LDA predicts that V5Mo (#65) has an average DOS within approximately ±0.4 eV of the Fermi level of 1.387 states/eV per atom.
LDA predicts that tin at the tungsten position in tungsten diarsenide (#12) (Sn doping level: 25%) has an average DOS within approximately ±0.4 eV of the Fermi level of 0.420 states/eV per atom.
BEEF-vdW gives Pt3GaO8 (R-3m) an average DOS within approximately ±0.4 eV of the Fermi level of 0.612 states/eV per atom.
HSE06 predicts that neutral carbon at an interstitial site in Pd4Bi3 (#139) (supercell of 35 atoms) has an average DOS within approximately ±0.4 eV of the Fermi level of 0.335 states/eV per atom.
HSE06 predicts that ScCuAgAl3 (P63/mmc) has an average DOS within approximately ±0.4 eV of the Fermi level of 0.209 states/eV per atom.
HSE06 predicts that a neutral cobalt vacancy defect (next to 12 Ni) in Co3Ni7 (#12) (supercell of 30 atoms) (remark: doubtful: the run may have ended in a false, metastable or unconverged electronic or spin state) has an average DOS within approximately ±0.4 eV of the Fermi level of 0.294 states/eV per atom, a spin polarisation near the Fermi level of -29.85 %, a M_tot per cell of 32.27 μ_B and a largest on-site spin moment of 2.124 μ_B.
r²SCAN predicts that niobium at the aluminum position (site 1 of 2) in D022 tantalum trialuminide (substituted fraction x = 1/27) has an average DOS within approximately ±0.4 eV of the Fermi level of 0.241 states/eV per atom.
WC predicts that bromine at the boron position in manganese diboride (#191) (substituted fraction x = 1/16) has an average DOS within approximately ±0.4 eV of the Fermi level of 0.450 states/eV per atom, a spin polarisation near the Fermi level of -11.05 %, a M_tot per cell of 2.619 μ_B and a largest on-site spin moment of 2.643 μ_B.
HSE12s gives a neutral rhodium vacancy defect (5-fold site) in La2Rh3GaSi4 (#115) (supercell of 30 atoms) an average DOS within approximately ±0.4 eV of the Fermi level of 0.382 states/eV per atom.
rVV10 gives TiMo3Se5Te3 (#1) an average DOS within approximately ±0.4 eV of the Fermi level of 0.409 states/eV per atom.
LAK gives MoSi2-type Cr2Al an average DOS within approximately ±0.4 eV of the Fermi level of 0.683 states/eV per atom.
HLE17 gives Mg2Rh3Si (#65) an average DOS within approximately ±0.4 eV of the Fermi level of 0.240 states/eV per atom.
PBEsol+SOC gives Cu (Fm-3m) an average DOS within approximately ±0.4 eV of the Fermi level of 0.295 states/eV per atom.
BLYP gives La3CoSn (#221) an average DOS within approximately ±0.4 eV of the Fermi level of 0.710 states/eV per atom.
PBEsol gives Li substituting for Ni in CuAl2-type Ta2Ni (I4/mcm) (12.5% Li) an average DOS within approximately ±0.4 eV of the Fermi level of 0.953 states/eV per atom.
r2SCAN+rVV10 predicts that Ca2MnIr4P3 (P-4m2) (remark: not the ground state) has an average DOS within approximately ±0.4 eV of the Fermi level of 0.447 states/eV per atom, a spin polarisation near the Fermi level of 4.79 % and a largest on-site spin moment of 3.683 μ_B.
MS-B86bl gives VRh3 (#221) an average DOS within approximately ±0.4 eV of the Fermi level of 0.632 states/eV per atom.
LDA gives cadmium at the aluminum position (12-fold site) in CoAg2Al2 (#107) (substituted fraction x = 1/10) an average DOS within approximately ±0.4 eV of the Fermi level of 0.533 states/eV per atom, a spin polarisation near the Fermi level of -6.91 % and a largest on-site spin moment of 0.336 μ_B.
r²SCAN predicts that A15 Ta3Si (#223) has an average DOS within approximately ±0.4 eV of the Fermi level of 0.883 states/eV per atom, a Hill shear modulus of 84.18 GPa, an isotropic Young's modulus in the Voigt–Reuss–Hill (VRH) scheme of 222.5 GPa, a second-order elastic constant C11 of 353.1 GPa, a second-order elastic constant C12 of 135.2 GPa and a second-order elastic constant C44 of 70.76 GPa.
HSE06 gives a neutral aluminum-on-ruthenium antisite defect in RuCo2PtAl4 (#65) (supercell of 32 atoms) an average DOS within approximately ±0.4 eV of the Fermi level of 0.238 states/eV per atom, a spin polarisation near the Fermi level of 6.99 %, a M_tot per cell of 5.288 μ_B and a largest on-site spin moment of 1.151 μ_B.
PBEsol predicts that MgRh2 (#227) has an average DOS within approximately ±0.4 eV of the Fermi level of 1.071 states/eV per atom, a Hill shear modulus of 65.33 GPa, an isotropic Young's modulus in the Voigt–Reuss–Hill (VRH) scheme of 173.6 GPa, a second-order elastic constant C11 of 228.9 GPa, a second-order elastic constant C12 of 138.5 GPa and a second-order elastic constant C44 of 83.64 GPa.
r²SCAN predicts that selenium at the sulfur position (4-fold site) in Ta9Ni2S6 (#189) (Se doping level: 16.7%) has an average DOS within approximately ±0.4 eV of the Fermi level of 0.451 states/eV per atom.
WC predicts that La6InPbGe (#174) has an average DOS within approximately ±0.4 eV of the Fermi level of 1.298 states/eV per atom.
r2SCAN+SOC predicts that tungsten at the silicon position in pentaniobium trisilicide (#193) (W doping level: 8.33%) has an average DOS within approximately ±0.4 eV of the Fermi level of 0.610 states/eV per atom.